Computed values

Nb2MoZn (#123) by PBEsol (remark: doubtful) → average v_F 4.023 10⁵ m/s
BeCd2O3 (#44), -0.8% biaxial strain in the (001) plane by r2SCAN → total energy per atom referenced to zero strain 0.567 meV/atom, direction-averaged in-plane stress σ_ip (positive for tension) -0.931 GPa
Ta5Cr (#123) by LDA → density of states within about 0.2 eV of the Fermi energy 1.179 states/eV per atom
CrMn2Ni (#225) by optPBE-vdW (remark: doubtful) → density of states within about 0.2 eV of the Fermi energy 1.192 states/eV per atom, average v_F 2.054 10⁵ m/s, spin polarization P close to the Fermi level -44.38 %, highest spin magnetic moment among all atomic sites 2.638 μB
AlPO4 (#63) by DD-r2SCANH → calculated E_g^dir 9.573 eV
SrCaAl2Si2O8F2 (#5) by r2SCAN → electron effective mass m* 0.46 m0
MgNbAl4 (#216) by r2SCAN → atomic volume 17 Å³ per atom
LaInO3 (#194), -3% uniaxial strain along [11-20], other dimensions held by r2SCAN+SOC → total energy per atom referenced to zero strain 9.734 meV/atom, σ (uniaxial, tension positive) -6.760 GPa
CsLuS2 (#166) by r2SCAN → atomic volume 28 Å³ per atom
La2PdCuGe2 (#187), on the lattice of La2NiCuGe2 by r2SCAN → density of states within about 0.2 eV of the Fermi energy 0.342 states/eV per atom, Drude ħω_p (rms average over x, y and z) 3.050 eV, intraband plasma energy for polarisation parallel to the basal plane 3.700 eV, c-axis Drude plasma frequency 0.731 eV, directionally averaged resistivity–mean free path product 28.30 10⁻¹⁶ Ω m², in-plane ρ_0 × λ (⊥ c) 19.26 10⁻¹⁶ Ω m²
Mg3BeN2O (P4/mmm) by MACE-MPA-0+D3(BJ) (machine-learned potential) → elastic tensor component C44 66.15 GPa, Hill-averaged Poisson ratio 0.248, speed of sound (longitudinal, polycrystalline) 9.865 km s⁻¹, v_t (polycrystal) 5.714 km s⁻¹, elastic Debye temperature θ_D 875.2 K
SrAu2 (#227), on the lattice of SrPd2 by PBEsol → density of states within about 0.2 eV of the Fermi energy 0.537 states/eV per atom, Drude ħω_p (rms average over x, y and z) 4.372 eV, directionally averaged resistivity–mean free path product 15.24 10⁻¹⁶ Ω m²
AuCd2AlSe4 (#121) by MN15 → atomic volume 26 Å³ per atom
PdSe2F (#20), +2% uniaxial strain along [100] by r2SCAN → cell parameter a 6.688 angstrom, lattice parameter b 7.814 angstrom, length of lattice vector c 5.878 angstrom, density ρ 6.127 g/cc, average nearest-neighbor distance 2.226 angstrom, shortest Se nearest-neighbour distance 2.263 angstrom
Sr2CuInO3S (#129) by HSE06 (remark: without LO-TO splitting) → highest phonon wavenumber at q = 0 (without LO–TO splitting) 649 cm-1
Pb2As2STe4 (#160) by HSE06 → calculated E_g^dir 0.220 eV
Hf2Mn3Fe (#166) by SevenNet-l3i5 (machine-learned potential) → elastic tensor component C44 29.94 GPa, Hill-averaged Poisson ratio 0.402, speed of sound (longitudinal, polycrystalline) 4.202 km s⁻¹, v_t (polycrystal) 1.700 km s⁻¹, elastic Debye temperature θ_D 235.9 K
RbCrS2 (R3m) by PBEsol (remark: without LO-TO splitting) → highest phonon wavenumber at q = 0 (without LO–TO splitting) 314 cm-1
HgMg3S3Se (#160) by MACE-MPA-0 (machine-learned potential) → atomic volume 25 Å³ per atom
CuAl2PSe2 (#119) by PBEsol (remark: doubtful) → electron effective mass m* 0.23 m0
Ru2IrNi (#25) by LDA (remark: doubtful: it includes the strain energy of another functional's geometry) → E_f 0.1 eV/atom
Pb2ZrTiO6 (Cm), -3% biaxial strain in the (010) plane by HSE06 → calculated bandgap energy 3.4 eV
RbCrF6 (#148), -1.2% biaxial strain in the (0001) plane by r2SCAN → atomic volume 15 Å³ per atom
AgCuCdSiS4 (#82) by HSE06 (remark: without LO-TO splitting) → highest phonon wavenumber at q = 0 (without LO–TO splitting) 511 cm-1